Calculated properties

HgZnSe2 in R3m by PBE => volume 27.1 A^3/atom